{"formula": "polar o-ZrO2 co-doped on the cation sublattice with Ca (6.25%) and Ta (12.5%)", "case": "fully relaxed, one Zr26Ta4Ca2O64 special quasirandom structure (SQS), single-domain, x_1 along the long axis and x_3 along P, with P referenced to fluorite", "xc": "r2SCAN+rVV10", "remark": "not checked against measurements", "elastic stiffness coefficient c11 (Voigt notation) [GPa]": 339, "elastic stiffness coefficient c22 (Voigt notation) [GPa]": 375, "elastic stiffness coefficient c33 (Voigt notation) [GPa]": 372, "elastic stiffness coefficient c23 (Voigt notation) [GPa]": 128, "elastic stiffness coefficient c13 (Voigt notation) [GPa]": 110, "elastic stiffness coefficient c12 (Voigt notation) [GPa]": 133}